Simulation summary

Task: estimate the r2SCAN+U shifted to the HSE06 gap result for AgCoIrF6 [P-31c].
Answer: absorption threshold for vertical transitions at α = 1 μm⁻¹ 4.27 eV, computed absorption onset relative to the band gap 0.45 eV, absorption threshold for vertical transitions at α = 10 μm⁻¹ 5.22 eV, 589 nm absorption coefficient due to k-conserving transitions 0.00 per μm and ideal solar cell efficiency for a 0.5 μm thick absorber with direct absorption only 0.0 %

Task: estimate the r2SCAN+U shifted to the HSE06 gap result for NaLiFePO₄F [No. 62].
Answer: absorption threshold for vertical transitions at α = 1 μm⁻¹ 4.22 eV, computed absorption onset relative to the band gap 0.66 eV, absorption threshold for vertical transitions at α = 10 μm⁻¹ 7.47 eV, 589 nm absorption coefficient due to k-conserving transitions 0.00 per μm and ideal solar cell efficiency for a 0.5 μm thick absorber with direct absorption only 0.0 %

Q: What does r2SCAN shifted to the HSE06 gap give for Ta₂Ba₄O₉ [No. 15]?
A: The absorption threshold for vertical transitions at α = 1 μm⁻¹ is 5.31 eV, the computed absorption onset relative to the band gap is 0.34 eV, the absorption threshold for vertical transitions at α = 10 μm⁻¹ is 5.63 eV, the 589 nm absorption coefficient due to k-conserving transitions is 0.00 per μm and the ideal solar cell efficiency for a 0.5 μm thick absorber with direct absorption only is 0.0 %.

Q: What does r2SCAN shifted to the HSE06 gap give for CaB2O4 [Cc]?
A: The absorption threshold for vertical transitions at α = 1 μm⁻¹ is 7.94 eV, the computed absorption onset relative to the band gap is 0.20 eV, the absorption threshold for vertical transitions at α = 10 μm⁻¹ is 8.23 eV, the 589 nm absorption coefficient due to k-conserving transitions is 0.00 per μm and the ideal solar cell efficiency for a 0.5 μm thick absorber with direct absorption only is 0.0 %.

Task: estimate the r2SCAN+rVV10 shifted to the HSE06 gap result for C₄H₆O₃S₂ [No. 14].
Answer: absorption threshold for vertical transitions at α = 1 μm⁻¹ 4.18 eV, computed absorption onset relative to the band gap 0.00 eV, absorption threshold for vertical transitions at α = 10 μm⁻¹ 4.32 eV, 589 nm absorption coefficient due to k-conserving transitions 0.00 per μm and ideal solar cell efficiency for a 0.5 μm thick absorber with direct absorption only 0.0 %

Task: estimate the r2SCAN shifted to the HSE06 gap + spin-orbit coupling result for NpLaSrO₆ [No. 163].
Answer: absorption threshold for vertical transitions at α = 1 μm⁻¹ 2.78 eV, computed absorption onset relative to the band gap 0.04 eV, absorption threshold for vertical transitions at α = 10 μm⁻¹ 4.18 eV, 589 nm absorption coefficient due to k-conserving transitions 0.00 per μm and ideal solar cell efficiency for a 0.5 μm thick absorber with direct absorption only 6.5 %

Task: estimate the r2SCAN shifted to the HSE06 gap result for PdK₂RbF₆ [No. 14].
Answer: absorption threshold for vertical transitions at α = 1 μm⁻¹ 2.92 eV, computed absorption onset relative to the band gap 0.11 eV, absorption threshold for vertical transitions at α = 10 μm⁻¹ 5.84 eV, 589 nm absorption coefficient due to k-conserving transitions 0.00 per μm and ideal solar cell efficiency for a 0.5 μm thick absorber with direct absorption only 1.0 %

Q: What does r2SCAN shifted to the HSE06 gap give for K3DyY2O6 [C2/m] (remark: 4f levels left out)?
A: The absorption threshold for vertical transitions at α = 1 μm⁻¹ is 5.82 eV, the computed absorption onset relative to the band gap is 0.23 eV, the absorption threshold for vertical transitions at α = 10 μm⁻¹ is 5.96 eV, the 589 nm absorption coefficient due to k-conserving transitions is 0.00 per μm and the ideal solar cell efficiency for a 0.5 μm thick absorber with direct absorption only is 0.0 %.

Task: estimate the r2SCAN+rVV10 shifted to the HSE06 gap result for RbYCl4 [C2/c].
Answer: absorption threshold for vertical transitions at α = 1 μm⁻¹ 6.16 eV, computed absorption onset relative to the band gap 0.23 eV, absorption threshold for vertical transitions at α = 10 μm⁻¹ 6.53 eV, 589 nm absorption coefficient due to k-conserving transitions 0.00 per μm and ideal solar cell efficiency for a 0.5 μm thick absorber with direct absorption only 0.0 %

Q: What does r2SCAN+U shifted to the HSE06 gap give for BaCr₂P₄O₁₄ [No. 2]?
A: The absorption threshold for vertical transitions at α = 1 μm⁻¹ is 5.21 eV, the computed absorption onset relative to the band gap is 0.04 eV, the absorption threshold for vertical transitions at α = 10 μm⁻¹ is 6.54 eV, the 589 nm absorption coefficient due to k-conserving transitions is 0.00 per μm and the ideal solar cell efficiency for a 0.5 μm thick absorber with direct absorption only is 0.0 %.

Q: What does r2SCAN+rVV10 shifted to the HSE06 gap give for ZrK₂I₂Cl₄ [No. 139]?
A: The absorption threshold for vertical transitions at α = 1 μm⁻¹ is 3.66 eV, the computed absorption onset relative to the band gap is 0.02 eV, the absorption threshold for vertical transitions at α = 10 μm⁻¹ is 3.88 eV, the 589 nm absorption coefficient due to k-conserving transitions is 0.00 per μm and the ideal solar cell efficiency for a 0.5 μm thick absorber with direct absorption only is 0.7 %.

Task: estimate the r2SCAN shifted to the HSE06 gap result for Cu₂O₅Se [No. 15].
Answer: absorption threshold for vertical transitions at α = 1 μm⁻¹ 3.25 eV, computed absorption onset relative to the band gap 0.04 eV, absorption threshold for vertical transitions at α = 10 μm⁻¹ 3.53 eV, 589 nm absorption coefficient due to k-conserving transitions 0.00 per μm and ideal solar cell efficiency for a 0.5 μm thick absorber with direct absorption only 2.5 %